{"formula": "tetragonal WCaO4", "case": "point defect Mo_{W}, 1 in 4", "xc": "rSCAN", "remark": "doubtful: it includes the strain energy of another functional's geometry", "substitution energy [eV]": 0.4}
{"formula": "MoP", "sg": "P-6m2", "xc": "WC", "density of states within about 0.2 eV of the Fermi energy [states/eV per atom]": 0.377, "Fermi-surface average of v_F [10⁵ m/s]": 6.404}
{"formula": "ordered Sc0.5Ga0.5N (11-20)", "sg": "P3m1", "case": "6.7 Å film", "xc": "PET-OMat-S (machine-learned potential)", "surface formation energy [J m-2]": 1.3}
{"formula": "Bi2NbVO8 (bismuth niobium vanadium oxide)", "sg": "I-4m2", "case": "(100) surface, 7.4 Å film", "xc": "DFT (r2SCAN)", "ionization energy [eV]": 7.5}
{"formula": "intermetallic Cu3Sn", "sg": "P6_3/mmc", "case": "point defect V_{Cu}×, 24-atom cell", "xc": "DFT (r2SCAN)", "density of states within about 0.4 eV of the Fermi energy [states/eV per atom]": 0.274}
{"formula": "NbZrCN (11-20)", "sg": "R3m", "case": "9.6 Å film", "xc": "DFT (PBEsol)", "surface formation energy [J m-2]": 3.0}
{"formula": "Sc2O2Se", "sg": "I4/mmm", "xc": "DFT (PBE)", "C44 [GPa]": 2.68, "Poisson's ratio (Hill)": 0.369}
{"formula": "ordered Zr0.5Ti0.5N (110)", "sg": "P4/mmm", "case": "11.1 Å film", "xc": "DFT (PBEsol)", "work function Φ [eV]": 2.3}
{"formula": "ordered Ga0.25Al0.75As0.25Sb0.75", "sg": "R3m", "xc": "DFT (PBE)", "cell parameter a [Å]": 4.319, "c-axis length [Å]": 42.29, "ρ_calc [g cm⁻³]": 4.309, "⟨d_NN⟩ [Å]": 2.613, "minimum atomic pair distance r_min [Å]": 2.494}
{"formula": "intermetallic Ni3Fe (100)", "sg": "Pmmn", "case": "6.1 Å film", "xc": "PET-OMat-S (machine-learned potential)", "surface formation energy [J m-2]": 2.1}
{"formula": "ordered Cd0.25Hg0.75Te", "sg": "Pmm2", "case": "point defect Cd_{Hg}× (site 1 of 4), 32-atom cell, from the pure elements", "xc": "rev-vdW-DF2", "remark": "doubtful: it includes the strain energy of another functional's geometry", "energy of formation [eV]": -0.6}
{"formula": "intermetallic TiMoAl4", "sg": "C2/m", "xc": "PET-OMAD-S (machine-learned potential)", "V/N [A^3/atom]": 15}
{"formula": "TaNbWC3 (tantalum niobium tungsten carbide)", "sg": "I4mm", "case": "(110) surface, 8.8 Å film", "xc": "DFT (PBE)", "work function Φ [eV]": 3.8}
{"formula": "intermetallic CrFeNiCu (110)", "sg": "P4mm", "case": "5.2 Å film", "xc": "DFT (PBE)", "remark": "doubtful", "magnetization M [Bohr magnetons per atom]": 1.2}
{"formula": "ordered Ge0.5SiSn0.5C", "sg": "P3m1", "case": "point defect B_{C} (next to 4 Si), 1 in 8", "xc": "DFT (PBEsol)", "density of states within about 0.4 eV of the Fermi energy [states/eV per atom]": 0.086}
{"formula": "2H-WTe2", "case": "nanosheet, 4 layers", "xc": "rVV10", "energy of cleavage [J m-2]": 0.5}